{"compound": "Co3SnBi", "space_group": "Pnma", "system": "(001) surface", "method": "r2SCAN meta-GGA", "remark": "on (001), next to Co", "DFT-r2SCAN reaction barrier for CO2 dissociation starting from the free molecule and clean surface [eV]": 1.05, "final-state energy for CO2 dissociation onto adjacent sites (r2SCAN) [eV]": -0.55}